{"compound": "alpha-manganese pyrovanadate", "space_group": "P-1", "method": "r2SCAN+U", "m*_DOS (electrons) [mₑ]": 4.6, "N_c at 300 K [cm^-3]": 2.5e+20, "separation between the lowest conduction band and the next one of the same spin [eV]": 0.01, "energy of the opposite-spin conduction band minimum above the CBM [eV]": 0.36, "effective mass of a hole (m*_h) [mₑ]": 4.4, "m*_DOS,h [mₑ]": 3.8}
{"compound": "CsCO3", "space_group": "P21/c", "method": "r²SCAN", "m*_DOS (electrons) [mₑ]": 12, "N_c at 300 K [cm^-3]": 1.1e+21, "ΔE to next CB [eV]": 0.00, "effective mass of a hole (m*_h) [mₑ]": 19, "m*_DOS,h [mₑ]": 21, "effective density of states in the valence band at 300 K [cm^-3]": 2.4e+21}
{"compound": "Cs3NpBr6", "space_group": "P21/c", "method": "r2SCAN+rVV10", "m*_DOS (electrons) [mₑ]": 15, "N_c at 300 K [cm^-3]": 1.5e+21, "separation between the lowest conduction band and the next one of the same spin [eV]": 0.00, "energy of the opposite-spin conduction band minimum above the CBM [eV]": 0.78, "m*_DOS,h [mₑ]": 13, "effective density of states in the valence band at 300 K [cm^-3]": 1.2e+21}
{"compound": "BaSr11Al4O16F4", "space_group": "P422", "method": "r²SCAN", "m*_DOS (electrons) [mₑ]": 0.42, "N_c at 300 K [cm^-3]": 6.9e+18, "ΔE to next CB [eV]": 0.46, "effective mass of a hole (m*_h) [mₑ]": 2.2, "m*_DOS,h [mₑ]": 4.0, "effective density of states in the valence band at 300 K [cm^-3]": 2e+20}
{"compound": "CsCaMnCl5", "space_group": "C2/c", "method": "r2SCAN+U+rVV10", "m*_DOS (electrons) [mₑ]": 0.54, "N_c at 300 K [cm^-3]": 9.9e+18, "separation between the lowest conduction band and the next one of the same spin [eV]": 0.05, "energy of the opposite-spin conduction band minimum above the CBM [eV]": 0.10, "effective mass of a hole (m*_h) [mₑ]": 2.5, "m*_DOS,h [mₑ]": 1.5}
{"compound": "Sr4ZrN4", "space_group": "P-1", "method": "r²SCAN", "m*_DOS (electrons) [mₑ]": 0.41, "N_c at 300 K [cm^-3]": 6.6e+18, "ΔE to next CB [eV]": 0.73, "effective mass of a hole (m*_h) [mₑ]": 2.2, "m*_DOS,h [mₑ]": 2.8, "effective density of states in the valence band at 300 K [cm^-3]": 1.2e+20}
{"compound": "Sr3O2(SO4)", "space_group": "Cmc21", "method": "r²SCAN", "m*_DOS (electrons) [mₑ]": 0.51, "N_c at 300 K [cm^-3]": 9.1e+18, "ΔE to next CB [eV]": 1.53, "effective mass of a hole (m*_h) [mₑ]": 2.3, "m*_DOS,h [mₑ]": 8.7, "effective density of states in the valence band at 300 K [cm^-3]": 6.4e+20}
{"compound": "LuCo(CO3)2", "space_group": "R-3", "method": "r2SCAN+U", "m*_DOS (electrons) [mₑ]": 1.0, "N_c at 300 K [cm^-3]": 2.5e+19, "separation between the lowest conduction band and the next one of the same spin [eV]": 0.33, "m*_DOS,h [mₑ]": 33, "effective density of states in the valence band at 300 K [cm^-3]": 4.8e+21, "ΔE to next VB (same spin) [eV]": 0.00}